CH$_{7}$N$_{7}$O$_{4}$ (space group Pc, No. 7), (001)-plane biaxial strain: +0.75%
functional: r2SCAN+D3(BJ)
remark: doubtful
electron effective mass: 6.96 m₀

normal spinel magnesium orthostannate
functional: PBEsol
electron effective mass: 0.26 m₀

SrZrN$_{2}$ (space group I$\bar{4}$2d, No. 122)
functional: r²SCAN
electron effective mass: 0.56 m₀

Mg$_{4}$Sn$_{3}$GeAs$_{8}$ (space group P1, No. 1)
functional: r²SCAN
electron effective mass: 0.10 m₀

Au$_{2}$Al$_{2}$S$_{3}$Te (space group C2, No. 5)
functional: N12-SX
electron effective mass: 0.32 m₀

LaTaN$_{2}$O (space group Fmmm, No. 69), +3% strain applied along the [100] axis
functional: r²SCAN
electron effective mass: 0.38 m₀

Cd$_{5}$Be$_{3}$S$_{7}$Te (space group Cm, No. 8)
functional: r²SCAN
electron effective mass: 0.22 m₀

LaLuSc2Se6 (space group P3m1)
functional: PBEsol
remark: doubtful: the cell's symmetry or starting geometry may have kept it from a lower structure
electron effective mass: 0.46 m₀

C$_{5}$H$_{12}$Cl$_{2}$N$_{2}$Pd (space group P2$_{1}$2$_{1}$2$_{1}$, No. 19), pressure: 4.5 GPa
functional: rVV10
remark: doubtful
electron effective mass: 6.75 m₀

KTlPb2Br6 (space group R3)
functional: LDA
electron effective mass: 0.59 m₀

Y$_{2}$C$_{3}$N$_{6}$ (space group C2/m, No. 12), (001)-plane biaxial strain: -2.4%
functional: SCAN
electron effective mass: 0.79 m₀

Rh4Sb4SeS3 (space group R3)
functional: LDA
remark: doubtful
electron effective mass: 1.50 m₀

SrSi$_{4}$O$_{9}$ (space group P$\bar{6}$c2, No. 188)
functional: TM
electron effective mass: 0.51 m₀

alpha-N (space group Pa-3)
functional: rev-vdW-DF2
electron effective mass: 1.79 m₀

WAlO$_{4}$ (space group C2/m, No. 12), (001)-plane biaxial strain: +1.2%
functional: GLLB-SC
remark: doubtful
electron effective mass: 4.83 m₀

C$_{12}$H$_{12}$N$_{2}$Te$_{2}$ (space group P$\bar{1}$, No. 2), pressure: 8 GPa
functional: r2SCAN+rVV10
electron effective mass: 0.63 m₀

Li2FeAlO4 (space group Pmn21)
functional: rSCAN
remark: doubtful
electron effective mass: 7.60 m₀

BaTiO3 (space group Amm2), +3% shear strain between [010] and [100]
functional: r²SCAN
electron effective mass: 0.84 m₀
experimental value: unstrained BaTiO3 (phase not stated): electron mass = 10 m_e (smallest effective mass, slightly oxygen-deficient)

LaCrH$_{6}$ (space group R$\bar{3}$m, No. 166)
functional: PBEsol
remark: not the ground state
electron effective mass: 0.35 m₀

BaF$_{2}$ (barium fluoride) (space group P6$_{3}$/mmc, No. 194), pressure: 12 GPa
functional: HSE06
electron effective mass: 0.53 m₀

Bi$_{6}$O$_{8}$Te (space group R$\bar{3}$, No. 148)
functional: r²SCAN
electron effective mass: 0.59 m₀

Ge$_{2}$H$_{6}$O$_{2}$Se (space group Cmcm, No. 63)
functional: HSE06+D3
electron effective mass: 0.86 m₀

C$_{22}$H$_{14}$N$_{2}$O$_{2}$S (space group C2/c, No. 15), (100)-plane biaxial strain: -0.8%
functional: r2SCAN+D4
remark: doubtful
electron effective mass: 3.70 m₀

C$_{2}$HgN$_{2}$Se$_{2}$ (space group P2$_{1}$/c, No. 14), -3% strain applied along the [010] axis
functional: r2SCAN+D3(BJ)
electron effective mass: 1.02 m₀

Na$_{4}$HgP$_{2}$ (space group R$\bar{3}$m, No. 166), +1.5% strain applied along the [0001] axis
functional: PBEsol
electron effective mass: 0.21 m₀

C$_{5}$H$_{10}$N$_{2}$Te$_{2}$ (space group C2/c, No. 15)
functional: PBEsol
remark: doubtful
electron effective mass: 2.27 m₀

ZnBe$_{2}$S$_{2}$Se (space group C222, No. 21)
functional: PBEsol
electron effective mass: 0.29 m₀

C8H6N2O2S4 (space group P-1), at 1.5 GPa
functional: r2SCAN+D3(BJ)
electron effective mass: 0.80 m₀

K$_{3}$TaSeTe$_{3}$ (space group R3m, No. 160)
functional: r²SCAN
electron effective mass: 1.00 m₀

willemite-II silicon nitride, (001) biaxial strain, ε$_{∥}$ = +1.5%, ε$_{⊥}$ = 0
functional: GFN1-xTB (tight binding)
electron effective mass: 0.77 m₀
experimental value: Si3N4 (amorphous): electron mass = 0.5 m_e (film, approximate value)

C$_{22}$H$_{10}$Cl$_{4}$N$_{2}$ (space group P$\bar{1}$, No. 2), pressure: 4 GPa
functional: r2SCAN+D3(BJ)
electron effective mass: 1.18 m₀

BaSiV$_{2}$O$_{8}$ (space group P$\bar{3}$m1, No. 164)
functional: PBEsol
remark: doubtful
electron effective mass: 2.75 m₀